We ran HSE06 on r2SCAN geometries on an O atom (bonded to 4 In at 2.17 to 2.23 Å) in a-InGaZnO (In:Ga:Zn = 2:3:1) (defect-free, melt-quenched sample 7) (remark: such values missed their lab check; a learned potential made the glass) and found that its ¹⁷O C_Q is 1.04 MHz. We ran HSE06 on r2SCAN geometries on an O atom (neighbours Zn at 1.89 Å (which has 4 O), Zn at 2.02 Å (4 O), Ga at 2.02 Å (5 O), Zn at 2.03 Å (4 O); 3.12 Å from the defect) at an O vacancy with one H 3.6 Å away (charge -1; as H on metal; the missing O was bonded to 4 Zn; the metals nearest to the vacant site are Zn at 1.6 Å, In at 1.6 Å, Zn at 1.9 Å, Zn at 3.3 Å and Zn at 3.5 Å) in amorphous In-Ga-Zn oxide (In:Ga:Zn = 1:3:6) (remark: such values missed their lab check; a learned potential made the glass; metals trap two of the electrons, and in HSE06 such forms are almost never as stable as charge +1) and found that its ¹⁷O C_Q is -1.60 MHz and its asymmetry parameter η of the electric field gradient tensor is 0.22. When an O atom (bonded to 2 In and 1 Ga at 1.83 to 2.20 Å) in a-InGaZnO (In:Ga:Zn = 3:2:1) (defect-free, melt-quenched sample 8) is calculated with r2SCAN (remark: such values missed their lab check; a learned potential made the glass), the ¹⁷O C_Q is 4.58 MHz and the asymmetry parameter η of the electric field gradient tensor is 0.25. When an O atom (bonded to 2 Ga and 1 Zn; 3.45 Å from the defect) at an O vacancy (charge +2; the missing O was bonded to 1 Ga and 3 Zn; nearest metals Zn at 2.3 Å, Zn at 2.4 Å, Zn at 2.7 Å, Ga at 3.0 Å and Ga at 3.5 Å) in amorphous GaZnO_x (Ga/Zn = 1/2) is calculated with HSE06 on r2SCAN geometries (remark: such values missed their lab check; a learned potential made the glass), the ¹⁷O C_Q is 5.86 MHz. When an O atom (bonded to 1 In and 2 Ga; to 2 In and 2 Ga without the defect; 2.61 Å from the defect) at an O vacancy (charge 0; the missing O was bonded to 3 Ga; nearest metals Ga at 2.2 Å, Ga at 2.3 Å, Ga at 2.3 Å, Zn at 2.8 Å and Ga at 3.1 Å) in a-InGaZnO (In:Ga:Zn = 1:4:1) is calculated with HSE06 on r2SCAN geometries (remark: such values missed their lab check; a learned potential made the glass; includes a lasting rearrangement of the glass), the ¹⁷O C_Q is 3.92 MHz. We ran HSE06 on r2SCAN geometries on an O atom (bonded to 4 In at 2.11 to 2.23 Å) in amorphous InGaO_x (In/Ga = 3/1) (defect-free, melt-quenched sample 6) (remark: such values missed their lab check; a learned potential made the glass) and found that its ¹⁷O C_Q is 2.58 MHz. When an O atom (bonded to 4 In at 2.06 to 2.23 Å) in a-InGaZnO (In:Ga:Zn = 4:1:1) (defect-free, melt-quenched sample 6) is calculated with r2SCAN (remark: such values missed their lab check; a learned potential made the glass), the ¹⁷O C_Q is 2.24 MHz and the asymmetry parameter η of the electric field gradient tensor is 0.84. When an O atom (bonded to 2 Ga and 1 Zn; 2.73 Å from the defect) at an O vacancy holding one H (charge +1; as H on metal; the missing O was bonded to 2 Ga and 1 Zn; nearest metals Ga at 1.8 Å, Zn at 2.1 Å, Ga at 2.7 Å, Ga at 3.6 Å and Ga at 3.6 Å) in amorphous GaZnO_x (Ga/Zn = 2/1) is calculated with r2SCAN (remark: such values missed their lab check; a learned potential made the glass), the ¹⁷O C_Q is 5.43 MHz and the asymmetry parameter η of the electric field gradient tensor is 0.56. We ran LAK on r2SCAN geometries on an O atom (of a hydroxyl; neighbours Ga at 2.06 Å (which has 6 O), Ga at 2.08 Å (4 O), In at 2.23 Å (6 O); H at 1.034 Å; 1.03 Å from the defect) at interstitial H (charge -1; as a hydroxyl; nearest metals In at 2.5 Å, In at 2.5 Å, Ga at 2.5 Å, Ga at 2.6 Å and In at 2.6 Å) in amorphous InGaO_x (In/Ga = 1/2) (remark: such values missed their lab check; a learned potential made the glass; metals trap two of the electrons, and in HSE06 such forms are almost never as stable as charge +1) and found that its ¹⁷O C_Q is -2.79 MHz and its asymmetry parameter η of the electric field gradient tensor is 0.74. When an O atom (bonded to 1 In and 2 Ga; 2.81 Å from the defect) at an O vacancy holding one H (charge -1; as H on metal; the missing O was bonded to 1 In and 2 Ga; nearest metals In at 1.8 Å, Ga at 2.0 Å, Ga at 2.2 Å, Ga at 3.3 Å and Ga at 3.5 Å) in amorphous In-Ga oxide (In:Ga = 1:5) is calculated with HSE06 on r2SCAN geometries (remark: such values missed their lab check; a learned potential made the glass; metals trap two of the electrons, and in HSE06 such forms are almost never as stable as charge +1), the ¹⁷O C_Q is 4.72 MHz. We ran HSE06 on r2SCAN geometries on an O atom (bonded to 2 In and 2 Zn at 1.97 to 2.34 Å) in amorphous In-Zn oxide (In:Zn = 5:1) (defect-free, quenched sample 4) (remark: such values missed their lab check; a learned potential made the glass) and found that its ¹⁷O C_Q is 2.50 MHz. When an O atom (bonded to 2 In and 2 Ga; 2.89 Å from the defect) at interstitial H (charge -1; as H on metal; nearest metals In at 1.8 Å, In at 2.2 Å, In at 2.8 Å, Ga at 3.6 Å and In at 3.6 Å) in a-InGaZnO (In:Ga:Zn = 3:1:1) is calculated with LAK on r2SCAN geometries (remark: such values missed their lab check; a learned potential made the glass; the structure isn't a minimum in HSE06; usually not the lowest form at this charge; includes a lasting rearrangement of the glass), the ¹⁷O C_Q is 1.58 MHz. When an O atom (bonded to 1 In, 1 Ga and 2 Zn; to 1 In, 1 Ga and 3 Zn without the defect; 3.08 Å from the defect) at interstitial H (charge -1; as a hydroxyl; nearest metals Zn at 2.5 Å, In at 2.7 Å, Zn at 2.7 Å, Zn at 2.8 Å and In at 3.1 Å) in a-InGaZnO (In:Ga:Zn = 2:1:3) is calculated with HSE06 on r2SCAN geometries (remark: such values missed their lab check; a learned potential made the glass; metals trap two of the electrons, and in HSE06 such forms are almost never as stable as charge +1; includes a lasting rearrangement of the glass), the ¹⁷O C_Q is 2.50 MHz. When an O atom (bonded to 3 In; 3.87 Å from the defect) at interstitial H (charge -1; as H on metal; nearest metals In at 1.8 Å, In at 1.9 Å, In at 3.0 Å, In at 3.4 Å and Zn at 3.7 Å) in amorphous InZnO_x (In/Zn = 2/1) is calculated with HSE06 on r2SCAN geometries (remark: such values missed their lab check; a learned potential made the glass; usually not the lowest form at this charge; includes a lasting rearrangement of the glass), the ¹⁷O C_Q is 3.88 MHz. When an O atom (bonded to 2 In and 1 Ga; 3.54 Å from the defect) at an O vacancy (charge +2; the missing O was bonded to 1 In and 2 Ga; nearest metals Ga at 2.1 Å, In at 2.2 Å, Ga at 2.6 Å, Ga at 2.8 Å and In at 3.6 Å) in amorphous InGaO_x (In/Ga = 2/1) is calculated with HSE06 on r2SCAN geometries (remark: such values missed their lab check; a learned potential made the glass; includes a lasting rearrangement of the glass; the sign means little, as η is near 1), the ¹⁷O C_Q is 5.28 MHz. We ran LAK on r2SCAN geometries on an O atom (bonded to 2 Ga and 1 Zn; 3.13 Å from the defect) at interstitial H (charge -1; as a hydroxyl; nearest metals Zn at 2.4 Å, Ga at 2.6 Å, Zn at 2.6 Å, Ga at 2.7 Å and Zn at 2.8 Å) in a-InGaZnO (In:Ga:Zn = 1:1:4) (remark: such values missed their lab check; a learned potential made the glass; the structure isn't a minimum in HSE06; it may ionize in a larger cell; metals trap two of the electrons, and in HSE06 such forms are almost never as stable as charge +1; includes a lasting rearrangement of the glass) and found that its ¹⁷O C_Q is 5.58 MHz.